Calculated properties

Formula  Space group  System  Functional  Total spin magnetic moment of the cell [μB]  Largest local spin magnetic moment μ_spin [μB]
MnNiP  No. 189  As atom occupying a P lattice site (next to 6 Mn and 3 Ni), site fraction 1/9  HSE06  33.45  3.623